Relaxed structures from a DFT study of Co on Ga's site at the threading mixed (a+c) dislocation in GaN (P63mc)

They can include metastable forms and reference structures, such as a clean host or a free molecule. Learned potentials proposed many of the starting structures, and made any amorphous part.

The defect in the dipole's cell (CoGa335N336, net moment 4 μB), relaxed in r2SCAN:
672
Lattice="19.2073 -19.3712 2.4399 18.9034 19.3712 -3.2153 0 0 10.3674" pbc="T T T"
N 16.954 11.995 -1.869
N 21.709 9.215 -1.777
N 20.169 11.984 -1.76
N 23.337 11.995 -1.797
N 15.478 14.844 -1.816
N 18.727 14.768 -1.663
Ga 13.679 10.164 -1.551
N 21.921 14.762 -1.64
Ga 28.039 7.451 -1.513
Ga 26.449 10.164 -1.376
N 20.628 17.535 -1.436
N 17.451 17.569 -1.449
Ga 16.893 10.119 -1.277
Ga 15.339 12.949 -1.32
Ga 24.911 7.426 -1.203
Ga 20.114 10.133 -1.15
Ga 23.298 10.159 -1.182
Ga 24.938 12.916 -1.189
Ga 26.62 4.716 -1.129
Ga 18.547 7.35 -1.14
Ga 21.757 7.388 -1.085
Ga 18.573 12.899 -1.131
Ga 21.774 12.907 -1.093
Ga 17.153 15.697 -1.006
Ga 20.337 4.612 -0.909
Ga 23.511 4.648 -0.935
Ga 20.359 15.671 -0.943
Ga 28.614 2.071 -0.785
Ga 25.465 1.916 -0.685
Ga 19.081 18.45 -0.719
Ga 35.327 0.972 -0.641
Ga 32.171 1.23 -0.631
Ga 19.146 1.821 -0.618
Ga 22.307 1.865 -0.624
Co 30.291 -0.565 -0.414
N 32.573 4.793 -0.388
Ga 21.066 -0.928 -0.288
Ga 24.229 -0.888 -0.311
Ga 27.374 -0.791 -0.323
N 7.079 4.64 -0.281
Ga 12.852 0.536 -0.125
Ga 34.163 3.775 -0.129
N 10.353 4.574 -0.112
N 8.861 7.396 -0.062
Ga 26.226 -3.626 0.035
Ga 9.883 0.839 0.029
Ga 3.566 0.918 0.046
Ga 6.732 0.911 0.036
N 31.323 -4.399 0.126
N 10.524 10.208 0.101
N 12.118 7.324 0.221
Ga 16.797 -3.801 0.318
Ga 29.514 -3.565 0.266
Ga 5.443 3.694 0.261
Ga 8.653 3.663 0.33
N 29.545 4.81 0.257
Ga 28.028 -6.378 0.366
N 13.716 4.408 0.403
N 27.977 7.474 0.428
N 13.722 10.18 0.422
Ga 7.21 6.468 0.454
Ga 11.927 3.574 0.557
Ga 10.428 6.412 0.64
N 15.328 7.283 0.592
N 26.404 10.185 0.569
N 15.374 12.968 0.648
Ga 31.28 -6.295 0.73
N 12.204 -4.772 0.722
Ga 31.185 4.096 0.677
N 24.889 7.42 0.743
N 16.916 10.123 0.689
Ga 15.4 -6.589 0.831
N 26.588 4.694 0.813
N 18.565 7.33 0.823
N 20.114 10.135 0.807
N 23.276 10.168 0.768
N 18.572 12.916 0.828
N 24.893 12.947 0.76
N 10.643 -7.436 0.879
N 17.131 4.503 0.931
Ga 29.604 6.612 0.877
N 21.759 7.375 0.869
Ga 12.082 9.205 0.867
N 21.749 12.928 0.861
N 33.47 -1.652 0.987
N 23.523 4.622 1.017
Ga 13.673 6.288 1.018
N 17.132 15.725 0.955
N 20.323 15.703 1.014
N 20.364 4.58 1.051
Ga 28.016 9.277 1.056
Ga 13.694 12.057 1.072
N 7.549 -7.386 1.231
Ga 13.847 -4.065 1.184
Ga 33.122 -3.534 1.236
N 28.659 2.02 1.165
Ga 15.276 9.174 1.189
N 19.041 18.492 1.234
Ga 12.276 -6.585 1.33
N 9.225 -4.666 1.263
N 35.357 1.025 1.319
N 32.234 1.333 1.318
N 19.174 1.777 1.342
N 22.34 1.832 1.333
N 25.506 1.874 1.274
Ga 26.499 6.537 1.311
Ga 24.877 9.252 1.338
Ga 16.933 11.982 1.348
N 30.263 -0.537 1.443
N 16.016 1.632 1.356
Ga 28.187 3.844 1.399
Ga 16.952 6.399 1.406
Ga 18.509 9.199 1.403
Ga 23.338 11.993 1.437
Ga 15.448 14.799 1.396
Ga 10.691 -9.24 1.494
N 6.159 -4.607 1.491
Ga 20.189 6.45 1.55
Ga 23.37 6.48 1.52
Ga 21.715 9.226 1.453
Ga 20.156 11.977 1.466
N 11.203 -1.986 1.562
N 24.25 -0.925 1.644
N 27.377 -0.854 1.625
Ga 15.612 3.505 1.593
Ga 18.702 14.745 1.558
Ga 21.901 14.747 1.589
N 8.058 -1.85 1.68
N 14.768 -1.368 1.706
N 17.909 -1.062 1.727
N 21.089 -0.968 1.67
Ga 35.136 -0.859 1.73
Ga 18.814 3.65 1.749
Ga 25.137 3.733 1.686
Ga 9.163 -6.504 1.775
Ga 10.831 -3.824 1.846
N 4.895 -1.832 1.755
N 12.836 0.567 1.804
Ga 21.999 3.697 1.774
N 34.138 3.861 1.806
Ga 17.427 17.534 1.774
Ga 20.6 17.512 1.791
Ga 32.098 -0.571 1.861
N 19.88 -3.753 2.025
N 23.041 -3.713 1.953
N 26.251 -3.671 1.998
N 3.593 0.942 2.002
N 6.757 0.939 1.991
N 9.898 0.881 1.981
Ga 27.172 1.038 1.996
Ga 30.394 1.595 2.046
N 23.068 -14.725 2.121
Ga 7.766 -3.709 2.129
Ga 17.676 0.826 2.109
Ga 20.813 0.908 2.085
Ga 23.978 0.951 2.054
Ga 33.853 2.005 2.114
N 19.898 -14.722 2.187
N 21.627 -6.488 2.193
N 24.822 -6.458 2.178
Ga 4.629 -3.692 2.249
N 29.524 -3.561 2.209
N 5.469 3.719 2.219
N 21.63 -11.981 2.269
N 24.828 -11.968 2.253
N 23.271 -9.224 2.263
N 26.489 -9.196 2.323
N 28.061 -6.398 2.331
N 16.775 -3.885 2.256
Ga 14.657 0.574 2.252
N 8.685 3.698 2.293
N 16.779 -14.659 2.379
N 18.474 -11.97 2.429
N 20.095 -9.248 2.36
N 18.477 -6.54 2.374
Ga 19.562 -1.886 2.444
Ga 22.724 -1.84 2.392
Ga 25.884 -1.788 2.392
Ga 29.031 -1.674 2.382
Ga 12.882 -1.403 2.406
Ga 9.706 -1.005 2.383
Ga 6.52 -0.932 2.447
N 7.233 6.488 2.414
Ga 19.604 -18.453 2.518
Ga 16.396 -2.038 2.535
Ga 3.345 -0.925 2.484
N 11.959 3.595 2.516
N 31.05 3.737 2.495
N 16.938 -9.257 2.617
N 10.464 6.43 2.607
Ga 21.474 -15.686 2.72
N 15.335 -11.934 2.746
N 31.342 -6.293 2.707
Ga 21.498 -4.623 2.695
Ga 24.677 -4.582 2.675
Ga 11.565 1.698 2.714
Ga 2.043 1.845 2.728
Ga 5.212 1.849 2.708
Ga 8.385 1.816 2.723
Ga 18.334 -15.679 2.832
Ga 23.242 -7.371 2.848
N 15.342 -6.561 2.77
Ga 27.933 -4.498 2.809
N 29.544 6.535 2.815
N 12.117 9.198 2.84
Ga 20.062 -12.921 2.939
Ga 23.223 -12.908 2.852
Ga 21.698 -10.154 2.938
Ga 24.876 -10.125 2.913
Ga 26.446 -7.326 2.906
Ga 18.393 -4.685 2.86
Ga 7.099 4.613 2.94
Ga 32.665 4.666 2.858
Ga 28.086 -10.113 3.039
N 13.787 -9.24 3.007
Ga 20.092 -7.411 2.952
N 13.729 -3.782 3.002
N 13.735 6.298 2.996
N 27.969 9.242 2.997
N 13.716 12.068 3.046
Ga 18.553 -10.165 3.117
Ga 29.681 -7.273 3.144
Ga 10.359 4.531 3.1
Ga 16.937 -12.888 3.172
N 12.203 -11.892 3.194
Ga 16.97 -7.441 3.234
N 33.114 -3.533 3.193
Ga 8.851 7.38 3.155
N 15.306 9.172 3.161
N 12.214 -6.528 3.27
Ga 15.32 -4.723 3.328
N 28.09 3.742 3.341
N 26.445 6.489 3.255
N 24.85 9.233 3.285
Ga 10.49 10.196 3.313
N 16.953 11.995 3.315
Ga 15.414 -10.143 3.444
N 10.635 -9.206 3.435
Ga 31.357 -4.422 3.358
N 16.978 6.378 3.372
Ga 12.08 7.299 3.43
N 18.523 9.195 3.365
N 21.709 9.215 3.407
N 20.169 11.985 3.423
N 23.337 11.995 3.387
N 15.478 14.844 3.367
N 15.541 3.518 3.528
Ga 29.691 4.742 3.505
N 20.179 6.426 3.507
N 23.336 6.447 3.471
N 18.727 14.768 3.521
N 21.921 14.762 3.544
Ga 13.832 -12.798 3.589
N 25.068 3.679 3.632
Ga 13.758 4.418 3.642
Ga 13.677 10.167 3.632
Ga 13.84 -7.445 3.667
N 9.104 -6.463 3.718
N 35.105 -0.816 3.682
N 18.769 3.619 3.707
N 21.947 3.654 3.727
Ga 28.04 7.448 3.672
N 20.629 17.535 3.747
N 17.452 17.571 3.733
N 10.736 -3.741 3.782
N 32.076 -0.567 3.799
Ga 15.295 7.291 3.802
Ga 26.45 10.163 3.808
Ga 12.265 -10.106 3.864
Ga 16.893 10.119 3.907
Ga 15.338 12.95 3.864
Ga 12.351 -4.729 3.968
N 20.757 0.858 4.038
N 23.91 0.895 4.01
N 27.088 0.973 3.956
N 30.293 1.369 3.966
Ga 18.547 7.35 4.044
Ga 24.911 7.426 3.981
Ga 20.114 10.133 4.033
Ga 23.298 10.159 4.002
Ga 24.938 12.915 3.994
Ga 10.708 -7.416 4.123
N 7.7 -3.66 4.076
N 17.626 0.786 4.058
N 33.844 2.091 4.062
Ga 17.085 4.554 4.144
Ga 26.617 4.718 4.058
Ga 21.756 7.388 4.099
Ga 18.573 12.899 4.052
Ga 21.774 12.907 4.091
N 4.578 -3.653 4.201
Ga 33.46 -1.728 4.202
N 14.62 0.546 4.185
Ga 23.51 4.648 4.249
Ga 17.153 15.699 4.178
Ga 20.359 15.671 4.241
N 22.672 -1.892 4.347
N 25.839 -1.845 4.348
N 28.97 -1.757 4.328
N 12.828 -1.329 4.342
N 9.648 -0.954 4.343
Ga 20.336 4.612 4.275
N 19.51 -1.941 4.399
N 3.296 -0.883 4.438
N 6.463 -0.885 4.403
Ga 28.588 2.091 4.396
N 19.629 -18.422 4.474
Ga 7.575 -7.385 4.472
Ga 9.254 -4.691 4.506
N 16.394 -2.116 4.486
Ga 35.335 0.973 4.547
Ga 25.462 1.913 4.497
Ga 19.082 18.45 4.465
N 21.449 -4.664 4.647
N 24.649 -4.617 4.635
Ga 32.209 1.262 4.559
Ga 15.991 1.709 4.579
Ga 19.145 1.821 4.566
Ga 22.306 1.865 4.559
N 21.492 -15.661 4.674
Ga 6.151 -4.623 4.726
Ga 30.314 -0.503 4.682
N 11.502 1.78 4.672
N 1.996 1.887 4.681
N 5.168 1.89 4.663
N 8.346 1.864 4.68
N 18.34 -15.644 4.781
N 23.233 -12.891 4.806
N 23.223 -7.386 4.803
N 18.317 -4.743 4.806
N 27.925 -4.543 4.779
Ga 11.151 -2.073 4.795
N 32.557 4.772 4.793
N 20.055 -12.903 4.888
N 21.684 -10.151 4.89
N 24.883 -10.121 4.871
N 20.048 -7.431 4.9
N 26.451 -7.341 4.87
Ga 8.026 -1.884 4.906
Ga 14.739 -1.286 4.944
Ga 17.889 -1 4.949
Ga 21.064 -0.929 4.896
Ga 24.224 -0.889 4.874
Ga 27.363 -0.805 4.869
N 7.079 4.641 4.903
N 28.11 -10.112 5.005
Ga 4.866 -1.855 4.983
N 16.907 -12.865 5.114
N 18.518 -10.164 5.061
N 29.716 -7.288 5.117
Ga 12.852 0.536 5.058
Ga 34.166 3.781 5.06
N 10.353 4.574 5.071
N 8.861 7.397 5.122
Ga 18.092 -17.509 5.235
N 16.902 -7.474 5.177
Ga 23.015 -3.679 5.18
Ga 26.218 -3.63 5.219
Ga 9.883 0.839 5.213
Ga 3.567 0.918 5.23
Ga 6.732 0.911 5.22
N 15.205 -4.814 5.266
N 31.307 -4.389 5.306
Ga 19.866 -3.713 5.258
N 10.524 10.209 5.285
Ga 19.95 -14.758 5.421
Ga 23.104 -14.753 5.35
N 15.356 -10.166 5.385
Ga 21.626 -6.463 5.425
Ga 24.804 -6.43 5.404
Ga 29.492 -3.546 5.441
Ga 5.443 3.695 5.444
N 29.553 4.793 5.443
N 12.118 7.324 5.404
N 13.756 -12.857 5.529
Ga 21.66 -11.992 5.502
Ga 24.839 -11.978 5.478
Ga 23.277 -9.215 5.493
Ga 26.476 -9.19 5.545
Ga 16.796 -3.802 5.502
Ga 8.653 3.663 5.514
Ga 16.853 -14.712 5.618
Ga 20.12 -9.24 5.596
N 13.766 -7.481 5.608
Ga 18.497 -6.513 5.614
Ga 28.026 -6.375 5.551
N 13.715 4.408 5.587
Ga 7.21 6.469 5.637
N 27.979 7.469 5.611
N 13.721 10.181 5.605
Ga 18.524 -11.99 5.668
Ga 11.926 3.574 5.741
N 12.202 -10.14 5.804
Ga 10.428 6.413 5.824
N 15.328 7.283 5.775
N 26.405 10.183 5.752
N 15.375 12.968 5.832
Ga 16.983 -9.271 5.859
Ga 31.275 -6.287 5.912
N 12.204 -4.773 5.906
Ga 31.186 4.063 5.891
N 24.89 7.419 5.927
N 16.916 10.123 5.873
N 24.894 12.946 5.943
Ga 15.396 -11.981 5.989
Ga 15.399 -6.59 6.015
N 26.593 4.691 5.999
N 18.565 7.33 6.007
N 20.114 10.135 5.991
N 23.277 10.167 5.952
N 18.572 12.916 6.012
N 21.749 12.928 6.044
N 10.643 -7.438 6.063
N 17.131 4.503 6.114
Ga 29.605 6.6 6.06
N 21.759 7.375 6.053
Ga 12.082 9.206 6.051
N 17.133 15.725 6.138
N 33.482 -1.652 6.163
N 20.364 4.58 6.235
N 23.524 4.622 6.2
Ga 13.673 6.288 6.202
Ga 28.017 9.273 6.239
N 20.324 15.703 6.198
Ga 13.843 -9.272 6.251
N 28.648 2.009 6.342
Ga 13.695 12.057 6.255
Ga 12.271 -11.936 6.438
N 7.55 -7.387 6.415
N 9.225 -4.666 6.446
Ga 13.847 -4.066 6.367
Ga 33.127 -3.53 6.423
Ga 15.276 9.174 6.372
N 19.042 18.492 6.419
Ga 12.276 -6.586 6.514
N 35.352 1.03 6.507
N 32.233 1.362 6.487
N 16.016 1.632 6.54
N 19.174 1.777 6.525
N 22.339 1.832 6.517
N 25.5 1.874 6.456
Ga 26.5 6.534 6.496
Ga 24.877 9.251 6.522
Ga 16.933 11.982 6.531
N 30.304 -0.517 6.601
Ga 28.191 3.836 6.591
Ga 16.952 6.399 6.589
Ga 18.509 9.199 6.587
Ga 21.715 9.226 6.637
Ga 20.156 11.977 6.649
Ga 23.339 11.993 6.62
Ga 15.449 14.8 6.58
Ga 10.692 -9.241 6.678
N 6.159 -4.607 6.674
N 11.203 -1.987 6.745
Ga 20.189 6.45 6.734
Ga 23.37 6.48 6.703
Ga 18.702 14.744 6.742
N 24.255 -0.925 6.829
N 27.39 -0.848 6.819
Ga 15.613 3.505 6.777
Ga 21.902 14.746 6.772
N 8.058 -1.851 6.863
N 4.895 -1.833 6.939
N 14.768 -1.368 6.89
N 17.91 -1.062 6.911
N 21.09 -0.968 6.854
Ga 35.139 -0.856 6.918
Ga 18.814 3.65 6.932
Ga 25.137 3.734 6.869
Ga 9.163 -6.505 6.958
Ga 10.831 -3.825 7.03
N 12.836 0.566 6.988
Ga 21.999 3.697 6.957
N 34.141 3.869 6.994
Ga 17.427 17.533 6.958
Ga 20.6 17.512 6.974
N 23.041 -3.713 7.136
Ga 32.121 -0.568 7.052
N 18.044 -17.459 7.189
N 19.88 -3.753 7.209
N 26.251 -3.67 7.181
N 3.593 0.942 7.186
N 6.757 0.939 7.175
N 9.898 0.881 7.165
Ga 23.976 0.95 7.239
Ga 27.161 1.041 7.182
Ga 30.36 1.469 7.209
N 23.069 -14.725 7.305
Ga 7.766 -3.71 7.313
Ga 17.676 0.826 7.292
Ga 20.813 0.908 7.269
Ga 33.842 2.015 7.311
N 19.898 -14.722 7.371
N 24.829 -11.968 7.436
N 23.271 -9.224 7.447
N 21.627 -6.488 7.377
N 24.822 -6.457 7.362
N 16.775 -3.886 7.44
Ga 4.629 -3.692 7.433
N 29.523 -3.541 7.392
Ga 14.657 0.574 7.436
N 5.469 3.719 7.402
N 21.63 -11.98 7.453
N 20.094 -9.248 7.543
N 26.49 -9.194 7.507
N 28.063 -6.39 7.516
N 8.685 3.698 7.476
N 16.779 -14.658 7.562
N 18.473 -11.97 7.613
N 18.476 -6.541 7.558
Ga 19.563 -1.887 7.628
Ga 22.727 -1.84 7.576
Ga 25.896 -1.787 7.577
Ga 29.083 -1.637 7.552
Ga 12.882 -1.404 7.589
Ga 9.706 -1.005 7.566
Ga 6.52 -0.932 7.631
N 7.233 6.488 7.598
Ga 19.606 -18.453 7.702
Ga 16.396 -2.038 7.719
Ga 3.345 -0.925 7.667
N 11.959 3.595 7.699
N 31.064 3.772 7.709
N 16.936 -9.259 7.801
N 10.464 6.43 7.791
Ga 21.474 -15.685 7.904
N 15.331 -11.941 7.93
N 31.341 -6.289 7.89
Ga 21.499 -4.623 7.878
Ga 24.678 -4.581 7.86
Ga 11.565 1.698 7.897
Ga 2.043 1.846 7.912
Ga 5.211 1.849 7.891
Ga 8.385 1.816 7.907
Ga 18.334 -15.678 8.015
Ga 23.223 -12.908 8.035
Ga 23.242 -7.37 8.032
N 15.341 -6.563 7.954
Ga 18.393 -4.686 8.044
Ga 27.939 -4.484 7.993
Ga 32.672 4.69 8.044
N 29.541 6.543 7.998
N 12.118 9.197 8.024
Ga 20.062 -12.92 8.122
Ga 21.698 -10.154 8.122
Ga 24.877 -10.124 8.097
Ga 20.092 -7.411 8.136
Ga 26.448 -7.322 8.089
Ga 7.099 4.613 8.124
Ga 28.086 -10.112 8.222
N 13.785 -9.242 8.191
N 13.729 -3.783 8.185
N 13.735 6.297 8.18
N 27.968 9.245 8.18
N 13.72 12.064 8.229
Ga 18.553 -10.165 8.3
Ga 29.681 -7.27 8.327
Ga 10.359 4.531 8.284
Ga 8.851 7.38 8.338
N 15.307 9.171 8.345
Ga 16.937 -12.888 8.356
N 12.2 -11.897 8.378
Ga 16.969 -7.443 8.417
N 33.117 -3.533 8.376
N 26.445 6.488 8.439
N 12.214 -6.529 8.454
Ga 15.32 -4.724 8.512
Ga 31.363 -4.419 8.542
N 28.093 3.737 8.529
N 18.524 9.194 8.548
N 24.85 9.233 8.468
Ga 10.49 10.195 8.497
Ga 15.412 -10.147 8.627
N 10.635 -9.208 8.619
N 16.978 6.378 8.555
Ga 12.08 7.298 8.614
N 15.541 3.518 8.712
Ga 29.69 4.747 8.685
N 20.179 6.426 8.691
N 23.336 6.448 8.654
Ga 13.826 -12.81 8.769
N 25.069 3.679 8.815
Ga 13.759 4.418 8.825
Ga 13.84 -7.447 8.851
N 9.104 -6.464 8.902
N 35.107 -0.818 8.87
N 18.769 3.619 8.89
N 21.948 3.654 8.911
Ga 12.264 -10.11 9.048
N 10.736 -3.741 8.965
N 32.075 -0.567 8.967
Ga 15.296 7.29 8.986
N 27.092 0.98 9.142
N 30.303 1.357 9.138
Ga 12.351 -4.73 9.152
N 17.627 0.786 9.242
N 20.759 0.859 9.222
N 23.913 0.897 9.195
Ga 10.708 -7.418 9.307
N 7.7 -3.661 9.259
N 33.824 2.083 9.259
Ga 17.085 4.554 9.327
N 4.579 -3.654 9.384
Ga 33.449 -1.72 9.387
N 14.62 0.547 9.369
N 22.676 -1.891 9.53
N 25.848 -1.841 9.532
N 28.98 -1.771 9.513
N 12.828 -1.329 9.526
N 9.648 -0.954 9.526
N 19.512 -1.94 9.583
N 3.296 -0.884 9.622
N 6.463 -0.886 9.587
N 19.628 -18.421 9.658
Ga 7.575 -7.386 9.655
Ga 9.254 -4.692 9.69
N 16.394 -2.116 9.67
N 21.451 -4.663 9.831
N 24.654 -4.614 9.82
Ga 15.991 1.709 9.762
N 5.168 1.889 9.847
N 21.493 -15.661 9.857
Ga 6.152 -4.623 9.91
N 11.502 1.78 9.856
N 1.995 1.887 9.865
N 8.345 1.864 9.863
N 18.341 -15.643 9.965
N 23.233 -12.891 9.99
N 23.224 -7.385 9.987
N 18.319 -4.741 9.989
N 27.934 -4.542 9.964
Ga 11.151 -2.073 9.978
N 20.056 -12.902 10.072
N 21.686 -10.15 10.073
N 24.883 -10.121 10.055
N 20.049 -7.429 10.084
N 26.452 -7.34 10.053
Ga 8.026 -1.884 10.09
Ga 14.739 -1.286 10.127
Ga 17.889 -0.999 10.133
N 18.52 -10.162 10.245
N 28.11 -10.113 10.188
Ga 4.866 -1.855 10.167
N 16.91 -12.861 10.298
N 29.718 -7.289 10.301
Ga 18.09 -17.507 10.42
N 16.904 -7.471 10.36
N 15.205 -4.813 10.45
Ga 19.867 -3.712 10.441
Ga 23.018 -3.678 10.363
Ga 23.105 -14.752 10.534
Ga 19.951 -14.757 10.605
N 15.359 -10.159 10.568
Ga 21.628 -6.462 10.609
Ga 24.806 -6.429 10.587
N 13.763 -12.839 10.709
Ga 21.661 -11.991 10.686
Ga 24.839 -11.977 10.662
Ga 23.278 -9.214 10.676
Ga 26.476 -9.19 10.729
Ga 16.856 -14.708 10.803
Ga 20.122 -9.239 10.78
N 13.767 -7.479 10.791
Ga 18.499 -6.511 10.798
Ga 18.527 -11.988 10.852
N 12.203 -10.136 10.988
Ga 16.986 -9.268 11.042
Ga 15.401 -11.972 11.171
Ga 13.844 -9.27 11.434
Ga 12.271 -11.933 11.62
N 18.041 -17.459 12.373
